Simulation summary

When ScAuSn [P6$_3$mc, No. 186] is calculated with r2SCAN meta-GGA, the average Bader charge of Sc is 1.59 e, the average Bader charge of Au is -1.45 e and the average Bader charge of Sn is -0.14 e.
We ran r2SCAN+rVV10 on La$_8$GeBi$_3$Te$_4$ [R$\bar{3}$m, No. 166] and found that its unscreened free-carrier plasma energy ħω_p is 3.40 eV, its lowest bulk plasmon energy is 1.01 eV, its width of the transparency window above the plasmon is 0.18 eV, its absorptance averaged over the solar spectrum in the opaque limit is 65 %, its VLT (10 nm film) is 46 % and its spectral extent of optical hyperbolicity is 0.00 eV.